Computed values

Q: What does DFT (r2SCAN) give for Ba₃SrZn₂P₂Sb₂ (Pm) (remark: without LO-TO splitting)?
A: The highest-frequency Γ mode without LO–TO splitting is 351 1/cm.

Task: estimate the DFT-PBEsol result for In₅AlSb₆ (P3m1).
Answer: cell volume per atom 33.7 Å^3/atom